* Cd2GeSiAs4 (space group I-42m): r2SCAN meta-GGA (remark: without LO-TO splitting) maximum zone-center phonon frequency (no LO-TO splitting) 383 cm⁻¹
* PoSe2 (space group C2/m): HSE06+D3(BJ) (remark: without LO-TO splitting) maximum zone-center phonon frequency (no LO-TO splitting) 220 cm⁻¹
* LaAu2ZnSi (space group I-4m2): DFT (PBEsol) (remark: without LO-TO splitting) maximum zone-center phonon frequency (no LO-TO splitting) 273 cm⁻¹
* Cu2GaAlS2Se2 (space group C2): r2SCAN meta-GGA (remark: without LO-TO splitting) maximum zone-center phonon frequency (no LO-TO splitting) 418 cm⁻¹